Computed values

At the DFT-HSE06 level, TaCsAs$_{2}$O$_{8}$ in C2/m shows a shortest distance from As to its first shell of neighbours of 1.631 Å and a longest distance from As to its first shell of neighbours of 1.705 Å.
At the DFT-PBEsol level, AuCuBa$_{2}$As$_{2}$ in C2/m shows a shortest distance from As to its first shell of neighbours of 2.442 Å and a longest distance from As to its first shell of neighbours of 2.623 Å.
At the DFT-r2SCAN level, Y$_{6}$As$_{2}$Sb$_{3}$Bi in C2/m shows a shortest distance from As to its first shell of neighbours of 2.935 Å and a longest distance from As to its first shell of neighbours of 2.988 Å.
At the DFT-r2SCAN level, Pt$_{2}$Fe$_{2}$Zr$_{4}$SbAs$_{3}$ in C2 shows a shortest distance from As to its first shell of neighbours of 2.525 Å and a longest distance from As to its first shell of neighbours of 3.293 Å.
At the DFT-HSE06 level, In$_{3}$AsS$_{3}$ in Cm shows a shortest distance from As to its first shell of neighbours of 2.600 Å and a longest distance from As to its first shell of neighbours of 2.633 Å.
According to DFT-r2SCAN, GaIn$_{5}$As$_{2}$Sb$_{4}$ in Cm has a shortest distance from As to its first shell of neighbours of 2.493 Å and a longest distance from As to its first shell of neighbours of 2.701 Å.